Simulation summary

| Compound | Case | Theory | Remark | Result |
|---|---|---|---|---|
| polar orthorhombic (Pca21) ZrO2 with N on 3.12% of the anion sites and compensating vacancies on 1.56% of the O sites | (111) film at -2% biaxial strain, Zr32O61N2 cell, uniform polarization reversal through the tetragonal structure | r2SCAN+rVV10 | not checked against measurements | switching barrier 29.8 meV per formula unit; energy of the reversed state relative to the start, with the dopants left in place 17.6 meV per formula unit; spontaneous polarization (half the charge switched along c) 51.6 μC/cm²; spontaneous polarization (normal to the film) 30.8 μC/cm² |
| reaction Cu(Me-amd)* → Cu(CH3NC(CH3)NCH2)* + H* on Al-terminated θ-CuAl2(001) precovered with 6.2 C2H5 per nm² | 1.46 nm² cell, Me-amd: N,N'-dimethylacetamidinate | optB88-vdW//rev-vdW-DF2 | the same calculation in rev-vdW-DF2 missed its lab check on clean surfaces' barriers; the layer has a lower arrangement that the search missed; the surface itself rearranges; the layer rearranges into a higher form than its reference, and a lower one may exist | energy of the transition state relative to the gas-phase reactant -1.02 eV; energy of the transition state less that on the clean surface, both relative to the gas 2.83 eV |